Computed values

According to r²SCAN, an O atom (bonded to 3 In at 2.05 to 2.16 Å) in low-density non-crystalline InGaZnO4 (mass density 5.24 g/cm³) (defect-free, quenched sample 3) (remark: such values missed their lab check; a learned potential made the glass) has a ¹⁷O quadrupole coupling constant (C_Q) of 5.01 MHz and an electric field gradient asymmetry parameter of 0.32.